With DFT-HSE06, we obtain for Mn incorporated on the Ga sublattice paired with Ge incorporated on the Ga sublattice in wurtzite gallium mononitride (No. 186) (charge 0, spin 5/2, about C1 symmetry, nucleus: Ge with 4 N at 1.83 to 1.89 Å, part of the defect, 3.21 Å from the atom with the most spin) (remark: the isotropic part lacks core polarization) a ⁷³Ge hyperfine principal value A1 (ordered by increasing magnitude) of -1.62 MHz, an intermediate-magnitude principal value of the ⁷³Ge hyperfine tensor of -1.73 MHz and a ⁷³Ge principal hyperfine coupling constant (largest in magnitude) of -1.91 MHz.
With DFT-HSE06, we obtain for Cd on Si's site in zinc-blende SiGe (F-43m) (an ordered alloy, charge 0, spin 1, about C3v symmetry, nucleus: Ge with 3 Si at 2.36 to 2.38 Å and 1 Cd at 2.60 Å, with the most spin, mean of 3 alike) (remark: the ground state is unsure; probably depends on the cell's size; the isotropic part lacks core polarization) a ⁷³Ge hyperfine principal value A1 (ordered by increasing magnitude) of -4.63 MHz, an intermediate-magnitude principal value of the ⁷³Ge hyperfine tensor of -5.17 MHz and a ⁷³Ge principal hyperfine coupling constant (largest in magnitude) of -24.7 MHz.
With DFT-HSE06, we obtain for S on Ge's site next to a vacancy of Ge in diamond-cubic Ge (Fd-3m) (at the measured lattice, charge -1, spin 1/2, about Cs symmetry, nucleus: Ge with 4 Ge at 2.45 to 2.51 Å, 4.44 Å from the atom with the most spin, mean of 2 alike) (remark: probably depends on the cell's size; sensitive to the k-mesh; the isotropic part lacks core polarization) a ⁷³Ge hyperfine principal value A1 (ordered by increasing magnitude) of -6.66 MHz, an intermediate-magnitude principal value of the ⁷³Ge hyperfine tensor of -6.70 MHz and a ⁷³Ge principal hyperfine coupling constant (largest in magnitude) of -9.16 MHz.